Formula, Symmetry, Case, Method, Result, measured
La3AgGeS7, "P63, hexagonal", -1% biaxial strain in the (0001) plane, r2SCAN, lattice parameter along the a axis 10.38 Å; lattice constant c 5.930 Å; calculated density 4.928 g/cm^3; avg. NN distance rNN 2.464 Å; minimum first-shell distance around Ag 2.442 Å; longest Ag bond length in the first coordination shell 2.442 Å, "unstrained La3AgGeS7 (hexagonal, P63): a = 10.423 Å, density 4.966 g/cm³ (calculated from X-ray cell)"
carbon, "R-3, rhombohedral", at 2.5 GPa, PBE, lattice parameter along the a axis 6.344 Å; lattice constant c 3.864 Å; calculated density 3.554 g/cm^3; avg. NN distance rNN 1.495 Å; mean C-site bond distance (CN = 4) 1.585 Å, "C (hexagonal diamond, P63/mmc) at ambient pressure: density 3.51 g/cm³ (theoretical density)"
In2GaSe2S, -, "sheet, +0.75% uniaxial strain along a shortest lattice vector", PBEsol, lattice parameter along the a axis 3.876 Å; b 19.97 Å; avg. NN distance rNN 2.515 Å; vertical height h between the lowest and highest atoms 5.243 Å; minimum first-shell distance around In 2.547 Å; longest In bond length in the first coordination shell 2.765 Å, -
Tl2AuCoF6, P-1, -, PBE+U, lattice parameter along the a axis 5.765 Å; b 5.855 Å; lattice constant c 6.334 Å, -